Density, by material and method

### clinohedrite (CaZnSiO4·H2O)
| source | value | notes |
|---|---|---|
| r2SCAN meta-GGA | 3.35 g/cm³ | calculated |
| PBE0 | 3.32 g/cm³ | calculated |
| GGA-PBEsol | 3.38 g/cm³ | calculated |
| r²SCAN+rVV10 | 3.39 g/cm³ | calculated |
| measured | 3.3 g/cm³ | clinohedrite, single crystal |

### defect chalcopyrite CdGa2Se4
| source | value | notes |
|---|---|---|
| HSE06 hybrid DFT | 5.11 g/cm³ | calculated |
| GGA-PBE | 4.988 g/cm³ | calculated |
| HSEsol | 5.34 g/cm³ | calculated |
| GGA-PBEsol | 5.33 g/cm³ | calculated |
| r2SCAN meta-GGA | 5.16 g/cm³ | calculated |
| measured | 5.32 g/cm³ | defect chalcopyrite |
| measured | 5.34 g/cm³ | thiogallate type (defect chalcopyrite) |

### Li4SiS4 (Pnma)
| source | value | notes |
|---|---|---|
| r2SCAN meta-GGA | 1.86 g/cm³ | calculated |
| r²SCAN+rVV10 | 1.9 g/cm³ | calculated |
| measured | 1.864 g/cm³ | orthorhombic, calculated from X-ray cell |

### SrAg2GeS4 (I-42m)
| source | value | notes |
|---|---|---|
| r²SCAN+rVV10 | 4.74 g/cm³ | calculated |
| HSE06+D3 | 4.88 g/cm³ | calculated |
| HSE06 hybrid DFT | 4.6 g/cm³ | calculated |
| r2SCAN meta-GGA | 4.64 g/cm³ | calculated |
| measured | 4.688 g/cm³ | tetragonal, calculated from X-ray cell |

### cubic ZnIn2S4 (Fd-3m)
| source | value | notes |
|---|---|---|
| GGA-PBE | 4.535 g/cm³ | calculated |
| HSE06 hybrid DFT | 4.66 g/cm³ | calculated |
| r2SCAN meta-GGA | 4.67 g/cm³ | calculated |
| HSE06+D3 | 4.83 g/cm³ | calculated |
| GGA-PBEsol | 4.744 g/cm³ | calculated |
| measured | 4.74 g/cm³ | spinel, prepared at 40 kbar and 670 K, quenched |

### SrSe (Fm-3m)
| source | value | notes |
|---|---|---|
| DFT-LDA | 4.793 g/cm³ | calculated |
| measured | 4.54 g/cm³ | - |
| measured | 4.53 g/cm³ | rock-salt, calculated density |

### MoAl12 (Im-3)
| source | value | notes |
|---|---|---|
| r²SCAN+rVV10 | 3.27 g/cm³ | calculated |
| GGA-PBEsol | 3.257 g/cm³ | calculated |
| GGA-PBE | 3.196 g/cm³ | calculated |
| r2SCAN meta-GGA | 3.26 g/cm³ | calculated |
| measured | 3.28 g/cm³ | pycnometric |

### CrP (Pnma)
| source | value | notes |
|---|---|---|
| r²SCAN+rVV10 | 5.02 g/cm³ | calculated |
| r2SCAN meta-GGA | 4.95 g/cm³ | calculated |
| measured | 5.5 g/cm³ | single crystal, 300 K, electrolytic crystals, specific gravity |
| measured | 5.49 g/cm³ | theoretical density |
| measured | 5.484 g/cm³ | X-ray |
| measured | 5.46 g/cm³ | MnP type, powder, direct density measurement |

### spinel CdFe2O4 (Fd-3m)
| source | value | notes |
|---|---|---|
| PBE0 | 5.79 g/cm³ | calculated |
| r2SCAN meta-GGA | 5.79 g/cm³ | calculated |
| r²SCAN+U+rVV10 | 5.8 g/cm³ | calculated |
| HSE06 hybrid DFT | 5.79 g/cm³ | calculated |
| GGA-PBE | 5.592 g/cm³ | calculated |
| measured | 5.76 g/cm³ | spinel, X-ray density |
| measured | 5.898 g/cm³ | cubic spinel, ceramic, 298 K, X-ray density |

### KSb(NO3)F3 (Pbca)
| source | value | notes |
|---|---|---|
| r2SCAN meta-GGA | 3.33 g/cm³ | calculated |
| measured | 3.29 g/cm³ | orthorhombic |

### gamma-Si3N4 (Fd-3m)
| source | value | notes |
|---|---|---|
| HSE06 hybrid DFT | 4.064 g/cm³ | calculated |
| GGA-PBEsol | 4.01 g/cm³ | calculated |
| r2SCAN meta-GGA | 4.03 g/cm³ | calculated |
| DFT-LDA | 4.061 g/cm³ | calculated |
| GGA-PBE | 3.943 g/cm³ | calculated |
| measured | 4 g/cm³ | cubic spinel, X-ray density, X-ray diffraction |
| measured | 4.03 g/cm³ | γ, spinel |
| measured | 4.012 g/cm³ | γ (cubic spinel), polycrystal |
| measured | 3.93 g/cm³ | γ, structural data |

### HfTe5 (Cmcm)
| source | value | notes |
|---|---|---|
| r²SCAN+D4 | 6.62 g/cm³ | calculated |
| r²SCAN+D3(BJ) | 6.754 g/cm³ | calculated |
| r²SCAN+rVV10 | 6.72 g/cm³ | calculated |
| r2SCAN meta-GGA | 6.39 g/cm³ | calculated |
| optB86b-vdW | 6.8 g/cm³ | calculated |
| measured | 6.858 g/cm³ | X-ray lattice constants |
| measured | 6.806 g/cm³ | 298 K, pycnometry |

### Na3SiTe3 (P21/c)
| source | value | notes |
|---|---|---|
| r²SCAN+rVV10 | 3.75 g/cm³ | calculated |
| r2SCAN meta-GGA | 3.65 g/cm³ | calculated |
| measured | 3.7 g/cm³ | K6Sn2Te6 type, direct density measurement |

### KSb (P21/c)
| source | value | notes |
|---|---|---|
| r2SCAN meta-GGA | 3.46 g/cm³ | calculated |
| r²SCAN+rVV10 | 3.56 g/cm³ | calculated |
| LAK | 3.37 g/cm³ | calculated |
| GGA-PBE | 3.355 g/cm³ | calculated |
| r²SCAN+D3 | 3.58 g/cm³ | calculated |
| measured | 3.571 g/cm³ | LiAs type, single crystal, X-ray density, X-ray diffraction |

### NaH3Se2O6 (P21/c)
| source | value | notes |
|---|---|---|
| r2SCAN meta-GGA | 3.24 g/cm³ | calculated |
| r²SCAN+rVV10 | 3.39 g/cm³ | calculated |
| measured | 3.2 g/cm³ | 298 K, directly measured density |
| measured | 3.18 g/cm³ | 298 K, X-ray density, X-ray diffraction |

### orthorhombic FeSi2
| source | value | notes |
|---|---|---|
| HSE06 hybrid DFT | 5.148 g/cm³ | calculated |
| r²SCAN+rVV10 | 5.1 g/cm³ | calculated |
| GGA-PBEsol | 5.1 g/cm³ | calculated |
| HSEsol | 5.24 g/cm³ | calculated |
| r2SCAN meta-GGA | 5.08 g/cm³ | calculated |
| measured | 4.93 g/cm³ | 298 K, pycnometric |